Computed values

Calculations on Zr2RuN [Immm] with MACE-MPA-0 (machine-learned potential) yield a G_H of 40.95 GPa, a VRH Young's modulus of 112.3 GPa, an isotropic Poisson ratio (VRH) of 0.371, an isotropic aggregate V_P of 5.145 km/s, a transverse sound velocity v_t of the polycrystalline aggregate of 2.326 km/s and a Debye temperature (elastic) of 307.9 K.
With vdW-DF2, we obtain for KPH [P1] (+1.5% uniaxial strain along [100]) a theoretical E_g (direct) of 1.923 eV.